## FeB-type titanium monosilicide(100) surface [Pnma, orthorhombic], film thickness 6.5 Å
LDA results
WF: 3.28 eV

## WC-type niobium(III) nitride(11-20) surface [P-6m2, hexagonal], film thickness 4.4 Å
r²SCAN results
WF: 3.82 eV
observed: NbN (phase not stated): work function 3.92 eV

## Sn1 Ti2(11-20) surface [P6_3/mmc, hexagonal], film thickness 4.7 Å
LDA results
WF: 4.50 eV

## elemental silicon-II(110) surface, film thickness 11.8 Å
WC results
WF: 4.73 eV
observed: Si (Fd-3m): work function 4.7 eV (single crystal, (110) face, clean reconstructed surface)

## C1 N2 Zr3(10-10) surface [P-3m1, trigonal], film thickness 11.3 Å
PBEsol results
WF: 3.56 eV

## Be2 Ca1 Ge2(100) surface [P4/nmm, tetragonal], film thickness 10.1 Å
PBE results
WF: 4.07 eV

## FeNiB2 [Amm2], (010) surface, 8.6 Å film
PBEsol results
WF: 4.79 eV

## B1 columbium carbide(001) surface, film thickness 8.9 Å
PBE results
WF: 3.56 eV
observed: NbC (Fm-3m): work function 4.02 eV (298 K)

## Co1 Pd1(001) surface [C2/m, monoclinic], film thickness 13.1 Å
BLYP results
WF: 4.38 eV

## Cr1 Ta3 Te8, atomically thin sheet
r²SCAN results
remark: not the ground state
WF: 4.87 eV

## S3 Se3 Sn2 Ta1 [Cm, monoclinic], atomically thin sheet, 1-layer-thick film
optB86b-vdW results
remark: doubtful
WF: 5.52 eV

## Si4 Ta1 Ti1(110) surface [F222, orthorhombic], film thickness 8.3 Å
RPBE results
WF: 4.09 eV